- cubic intermetallic ScNi₂Al [Fm-3m]: DFT-PBEsol ρ 5.866 g/cm^3, average distance from each atom to its closest neighbor 2.591 angstrom, lattice parameter a 5.985 angstrom, mean Al-site bond distance (CN = 8) 2.591 angstrom; vs lab value: a = 5.99 Å (MnCu2Al type)